## amorphous SiO2 surface with an OH density of 4.1 nm⁻², reaction iPrOH → OiPr* + H* (by O-H scission, opening one of the surface's Si-O bonds; iPrOH = isopropanol), 1.45 nm² cell, gas at 10 Pa
transition-state theory on r²SCAN+rVV10 results
remark: this method missed its lab check on sticking probabilities; a higher saddle may lie on the way; a lower path may exist; one patch of a glass that a learned potential made; the slab has a lower form; with estimated vibrations
kB T² d ln k/dT for the reaction from the adsorbed state at 250 °C: 1.32 eV
log10(ν / s⁻¹) of the reaction out of the adsorbed state at 250 °C: 13.0
log10 of the rate constant from the adsorbed state in s⁻¹ at 250 °C: 0.2
log10(k_−1/s⁻¹) for the reverse step at 250 °C: 1.5
log10 of the gross forward rate per site in s⁻¹ at 250 °C, not corrected for the reverse reaction: -3.1